Calculated properties

compound, space group, case, theory, change in volume [%]
Co5 Ni3 Pt2, "P3m1, trigonal", pressure: 5 GPa, DFT-PBEsol, -1.981
PbGe14Si, P3m1, at 3 GPa, DFT (r2SCAN), -3.981
Co2 Ni1 Ti1, "P4/mmm, tetragonal", pressure: 5 GPa, DFT-PBEsol, -2.210
Co1 Ge2 Pt2 Ti1, "P-6m2, hexagonal", pressure: 3 GPa, DFT-PBEsol, -1.548
Co1 Ni2 Ru5, "I4/mmm, tetragonal", pressure: 16 GPa, DFT (r2SCAN), -4.929
ordered Sn1.25Si0.75Pb, "P3m1, trigonal", pressure: 2 GPa, DFT (r2SCAN), -4.152
C1 Pb2 Si1, "R3m, rhombohedral", pressure: 0.5 GPa, DFT (r2SCAN), -0.874
Al3 Mo2, "I4/mmm, tetragonal", pressure: 3 GPa, DFT (r2SCAN), -1.871
Ge1 O3 Ti1, "P4mm, tetragonal", pressure: 4 GPa, hybrid DFT (HSE06), -6.205
ordered AlP0.2Sb0.8, "I-4, tetragonal", pressure: 4.5 GPa, hybrid DFT (HSE06), -6.129
ordered Sn0.6Si0.4, "R-3m, rhombohedral", pressure: 1 GPa, DFT (r2SCAN), -1.674
Cu7 Si2, "P-3m1, trigonal", pressure: 12 GPa, DFT (r2SCAN), -6.171
Lu1 Ni1 Pb1, "P63mc, hexagonal", pressure: 4 GPa, DFT (r2SCAN), -4.178
stannite Cu2ZnGeSe4, I-42m, at 0.5 GPa, DFT (r2SCAN), -0.700
Co1 Fe3 Mn1 Pd1, "P3m1, trigonal", pressure: 20 GPa, DFT (r2SCAN), -9.692
chalcopyrite AgGaSe2, I-42d, at 4 GPa, hybrid DFT (HSE06), -6.066
BiOF, R-3m, at 6 GPa, hybrid DFT (HSE06), -6.170
Al1 Au1 B4, "P6/mmm, hexagonal", pressure: 3 GPa, DFT (r2SCAN), -1.691
Sr2BiSbO6, R-3, at 12 GPa, hybrid DFT (HSE06), -7.404
Pb4 Se5 Sn2 Te1, "P3m1, trigonal", pressure: 8 GPa, DFT-PBEsol, -11.21
Bi2 O9 Si3, "P63/m, hexagonal", pressure: 4 GPa, DFT (r2SCAN), -5.272
O6 Sr1 Te1 Zr1, "P312, trigonal", pressure: 3 GPa, hybrid DFT (HSE06), -3.291
Au2 Ga1 Zn1, "P63/mmc, hexagonal", pressure: 10 GPa, DFT (r2SCAN), -6.806
C7 Ge8 Si1, "P3m1, trigonal", pressure: 0.5 GPa, r2SCAN+rVV10, -0.896
C3 Ti2 V2, "R3m, rhombohedral", pressure: 6 GPa, DFT (r2SCAN), -2.593
K1 Lu1 O2, "P63/mmc, hexagonal", pressure: 20 GPa, hybrid DFT (HSE06), -14.41
Ga3 Sn1 Sr2 Zn4, "P-4m2, tetragonal", pressure: 4 GPa, DFT (r2SCAN), -6.195
Ca2 I6 Mn1, "P-31m, trigonal", pressure: 2 GPa, rev-vdW-DF2, -9.278
S5 Se2 Te1 Zr4, "P3m1, trigonal", pressure: 8 GPa, r2SCAN+D3(BJ), -13.74
Hf2 Nb1 S10 Zr2, "P3m1, trigonal", pressure: 0.5 GPa, r2SCAN+D3(BJ), -1.437
Cd1 Pb2 Sn1 Te4, "R3m, rhombohedral", pressure: 0.5 GPa, hybrid DFT (HSE06), -1.023
RbTe, P-62m, at 2 GPa, hybrid DFT (HSE06), -11.84